First-principles data

Crystal  Space group  Case  Theory  Remark  Result
Sc<sub>7</sub>V<sub>8</sub>MoO<sub>32</sub>  C2  -  r2SCAN  -  calculated energy band gap 0.3 eV
Sr5Cu2O8  I4/mmm  (101) surface  PET-MAD, on structures that it relaxed and DFT didn't  on (101), next to O and Sr  MLIP energy of adjacent coadsorbed H<sub>2</sub> fragments (MLIP-relaxed structures) -0.43 eV
Ti<sub>2</sub>Si(110) slab  I4/mcm  -  r2SCAN  -  specific surface energy 2.7 J/m²
LuSeBr  Pmmn  -  optB86b-vdW  -  theoretical density 6.35 g/cc; energy above the lowest-energy combination of other phases -1 meV atom⁻¹
Zr<sub>4</sub>CN<sub>3</sub>(01-15) slab  R-3m  -  PBEsol  -  specific surface energy 2.1 J/m²
Mg<sub>2</sub>HgZn<sub>2</sub>Se<sub>5</sub>  I-4m2  -  r2SCAN  -  magnetic moment per atom 0.0 μB/atom
antiperovskite Sc<sub>3</sub>InN(100) slab  -  -  r2SCAN  -  energy of adsorption of H<sub>2</sub>O (r²SCAN meta-GGA) -0.98 eV
Al2Ge2O7  C2/c  -  G0W0 with spin-orbit coupling  -  calculated energy band gap 7.0 eV
Hg<sub>8</sub>Pb  I4/mmm  -  r2SCAN+rVV10  -  theoretical density 13.50 g/cc; cohesive energy 1.00 eV atom⁻¹; density of states at the Fermi level 0.31 per eV per atom
tetragonal Al2Au2Ce  P4/nmm  -  r2SCAN  -  max. atomic moment 1.00 μB; J<sub>s</sub> 0.00 T; unsigned degree of spin polarisation at E<sub>F</sub> 0.00 %; min(E<sub>non</sub>-FM) − E<sub>FM</sub> -12 meV per magnetic atom
Hf<sub>2</sub>NiAl<sub>3</sub>(01-15) slab  R-3m  spin-paired calculation  r2SCAN  -  specific surface energy 2.1 J/m²
VMoC(01-12) slab  P3m1  -  PBEsol  -  specific surface energy 2.9 J/m²
Ru2MnGe  Fm-3m  -  r2SCAN  -  ΔE<sub>f</sub> -0.4 eV atom⁻¹
Mg<sub>3</sub>Ni<sub>2</sub>Ga(100) slab  Fd-3m  slab: large  RPBE  -  E<sub>ads</sub>(Cl) from RPBE -2.038 eV
Cs<sub>2</sub>AgVS<sub>4</sub>  Fddd  -  r2SCAN  -  calculated direct gap E<sub>g</sub>^dir 1.79 eV
CaNd<sub>5</sub>Mg<sub>3</sub>(10-10) slab  P6<sub>3</sub>/mcm  -  r2SCAN  -  work function 3.2 eV